Calculated properties

When Mg2ZnBN3 (P63/mmc) is calculated with TASK, the computed VBM–CBM gap is 2.01 eV.

When Ag2ScInS4 (Imma) is calculated with HSE06, the computed VBM–CBM gap is 0.99 eV.

We ran r2SCAN on Fe8NiRh3 (P4/mmm) and found that its computed VBM–CBM gap is 0.00 eV.

We ran GW (G0W0 from r2SCAN) on Mg(BF4)2 (P-3m1) and found that its computed VBM–CBM gap is 14.12 eV.